{"formula": "WTi3Se5Te3", "sg": "P3m1", "case": "at 0.5 GPa", "xc": "rVV10", "volume change [%]": -1.339}
{"formula": "tin antimonide (SnSb)", "sg": "P6/mmm", "case": "at 3 GPa", "xc": "r²SCAN", "volume change [%]": -4.834}